First-principles data

1. amorphous InGaZnO4 (cooled at 270 K/ps), O atom (bonded to 1 In, 1 Ga and 1 Zn at 1.81 to 2.07 Å), defect-free, quenched sample 6: HSE06 on r²SCAN geometries (remark: such values missed their lab check; a learned potential made the glass) ¹⁷O quadrupolar coupling constant C_Q 5.40 MHz
2. amorphous oxide with a metal composition of In:Ga:Zn = 5:1:6, O atom (bonded to 3 In and 1 Zn at 2.02 to 2.23 Å), quenched sample no. 1, free of defects: LAK on r²SCAN geometries (remark: such values missed their lab check; a learned potential made the glass) ¹⁷O quadrupolar coupling constant C_Q 2.01 MHz
3. amorphous oxide with a metal composition of In:Ga:Zn = 4:2:3, O atom (bonded to 1 In, 1 Ga and 1 Zn; 2.21 Å from the defect) at an O vacancy (charge 0; the missing O was bonded to 2 In and 2 Ga; nearest metals Ga at 1.5 Å, Ga at 1.9 Å, In at 2.4 Å, In at 2.5 Å and Zn at 3.5 Å): r2SCAN meta-GGA (remark: such values missed their lab check; a learned potential made the glass; it may ionize in a larger cell) ¹⁷O quadrupolar coupling constant C_Q 5.58 MHz, asymmetry parameter of the nuclear quadrupole interaction 0.36
4. amorphous In-Ga-Zn oxide (In:Ga:Zn = 4:1:1), O atom (bonded to 3 In and 1 Zn; 3.57 Å from the defect) at interstitial H (charge +1; as a hydroxyl; nearest metals In at 2.7 Å, Ga at 2.7 Å, In at 2.7 Å, In at 2.8 Å and In at 2.9 Å): HSE06 on r²SCAN geometries (remark: such values missed their lab check; a learned potential made the glass) ¹⁷O quadrupolar coupling constant C_Q -1.93 MHz
5. In2O3 in the amorphous state, O atom (bonded to 3 In at 2.05 to 2.12 Å), quenched sample no. 2, free of defects: HSE06 on r²SCAN geometries (remark: such values missed their lab check; a learned potential made the glass) ¹⁷O quadrupolar coupling constant C_Q 5.51 MHz
6. amorphous oxide with a metal composition of In:Ga:Zn = 3:1:1, O atom (bonded to 3 In and 1 Zn; 3.06 Å from the defect) at interstitial H (charge -1; as H on metal; nearest metals Zn at 1.6 Å, Zn at 1.7 Å, In at 2.6 Å, In at 2.7 Å and In at 3.5 Å): r2SCAN meta-GGA (remark: such values missed their lab check; a learned potential made the glass; usually not the lowest form at this charge; includes a lasting rearrangement of the glass) ¹⁷O quadrupolar coupling constant C_Q -0.52 MHz, asymmetry parameter of the nuclear quadrupole interaction 0.76
7. amorphous oxide with a metal composition of In:Ga:Zn = 2:3:1, O atom (bonded to 1 In, 1 Ga and 1 Zn; 3.05 Å from the defect) at an O vacancy (charge +2; the missing O was bonded to 2 In, 1 Ga and 1 Zn; nearest metals Ga at 1.7 Å, Zn at 2.1 Å, In at 2.4 Å, In at 2.5 Å and In at 3.5 Å): HSE06 on r²SCAN geometries (remark: such values missed their lab check; a learned potential made the glass; includes a lasting rearrangement of the glass) ¹⁷O quadrupolar coupling constant C_Q 5.20 MHz